TeO2 (I41/amd), wavelength: 193
functional: HSE06
refractive index at 193 nm on HSE06's bands: 2.15
birefringence at 193 nm on HSE06's bands: 0.232

CaGa2O4 (P212121), temperature: 300
functional: Boltzmann equation in PET-MAD, on a structure that the potential relaxed and DFT didn't
mean lattice thermal conductivity at 300 K by the Boltzmann equation in a learned potential: 4.04 W/(m K)
lattice thermal conductivity in its best direction at 300 K by the Boltzmann equation in a learned potential: 4.99 W/(m K)
lattice thermal conductivity in its worst direction at 300 K by the Boltzmann equation in a learned potential: 3.30 W/(m K)
ratio of the best direction's lattice thermal conductivity to the worst's at 300 K by the Boltzmann equation in a learned potential: 1.51
mean lattice thermal conductivity with one isotope of each element at 300 K by the Boltzmann equation in a learned potential: 4.05 W/(m K)
mean width of the phonons, as a share of their frequency, at 300 K by the Boltzmann equation in a learned potential: 2.20 %

CdZnHf2N4 (P3m1)
functional: r²SCAN+rVV10
formation energy: -1.1 eV/atom

Mg2GeS4 (Imma)
functional: r²SCAN+rVV10
volume: 20 Å³/atom

AcZnAsO (R-3m)
functional: HSE06
lattice thermal conductivity along a at 300 K by the Boltzmann equation in HSE06: 7.72 W/(m K)
lattice thermal conductivity along b at 300 K by the Boltzmann equation in HSE06: 7.72 W/(m K)
lattice thermal conductivity along c at 300 K by the Boltzmann equation in HSE06: 3.51 W/(m K)
free path beyond which half of the heat is carried at 300 K by the Boltzmann equation in HSE06: 49.9 nm
mean lattice thermal conductivity with one isotope of each element at 300 K by the Boltzmann equation in HSE06: 6.36 W/(m K)
share of the heat-carrying phonons' scattering that is by four-phonon collisions at 300 K by the Boltzmann equation in HSE06: 5.0 %

MgSeO4 (Imma)
functional: r²SCAN, without spin-orbit coupling, over all directions
mean electron effective mass: 0.48 m_e

PtSi2 (Pa-3)
functional: r²SCAN
formation energy: -0.3 eV/atom

XeF2 (P63/mmc)
functional: HSE06+D3
net magnetic moment: 0.0 μB/atom

LuI3 (R-3c)
functional: r²SCAN
density: 5.71 g/cm³
energy above competing phases: 81 meV/atom
cohesive energy: 3.50 eV/atom
experiment: LuI3 (R-3): density 5.68 g/cm³

ScNb3O6 (P-62m)
functional: r²SCAN
bulk modulus: 180 GPa

Cs3Bi7 (P212121)
functional: r²SCAN+rVV10
bulk modulus: 10 GPa

LiSrSb(101) surface (Pnma)
functional: r²SCAN+rVV10
surface energy: 0.8 J/m2